Computed values

r2SCAN+rVV10 run on IrAl/ZrO2/IrAl capacitor (polar Pca2_1 (001) film, (110) electrodes, short-circuited), 8 cation planes thick, CsCl-type IrAl strained to fit the film, abrupt single-domain model, polarization counted from cubic fluorite, polarized from bottom to top, with one O moved from the film's outermost layer into the electrode at the top interface, one per 80 Å², neutral cell, planes counted from the interface that the polarization points away from (remark: not checked against measurements) finished: out-of-plane polar cation-anion offset in cation plane 2 = 0.28 Å, out-of-plane polar cation-anion offset in cation plane 3 = 0.29 Å, out-of-plane polar cation-anion offset in cation plane 4 = 0.30 Å, out-of-plane polar cation-anion offset in cation plane 5 = 0.30 Å, out-of-plane polar cation-anion offset in cation plane 6 = 0.31 Å, out-of-plane polar cation-anion offset in cation plane 7 = 0.32 Å
r2SCAN+rVV10 run on MFM capacitor at V = 0 (film: Pca21 HfO2 (001), both electrodes: TiN (111) with Ti termination), 8 cation planes thick, rock-salt TiN strained to fit the film, abrupt single-domain model, polarization counted from cubic fluorite, polarized from bottom to top, with one O moved from the film's outermost layer into the electrode at the bottom interface, one per 79 Å², neutral cell, planes counted from the interface that the polarization points away from (remark: not checked against measurements; an electrode reconstructed; the defect may be spread over several sites) finished: out-of-plane polar cation-anion offset in cation plane 2 = 0.27 Å, out-of-plane polar cation-anion offset in cation plane 3 = 0.28 Å, out-of-plane polar cation-anion offset in cation plane 4 = 0.29 Å, out-of-plane polar cation-anion offset in cation plane 5 = 0.29 Å, out-of-plane polar cation-anion offset in cation plane 6 = 0.29 Å, out-of-plane polar cation-anion offset in cation plane 7 = 0.29 Å
r2SCAN+rVV10 run on MFM capacitor at 0 V (ferroelectric: Pca21 Hf0.5Zr0.5O2 (111), both electrodes: Pt (111)), 6 cation planes thick, ordered alloy, fcc Pt strained to fit the film, abrupt single-domain model, polarization counted from cubic fluorite, with La in place of all the outermost cations and 1/2 O removed for each outermost cation at its top interface, polarized away from the top interface, planes counted from the interface that the polarization points away from (remark: not checked against measurements) finished: out-of-plane polar cation-anion offset in cation plane 2 = 0.12 Å, out-of-plane polar cation-anion offset in cation plane 3 = 0.13 Å, out-of-plane polar cation-anion offset in cation plane 4 = 0.13 Å, out-of-plane polar cation-anion offset in cation plane 5 = 0.13 Å, out-of-plane polar cation-anion offset in cation plane 6 = 0.19 Å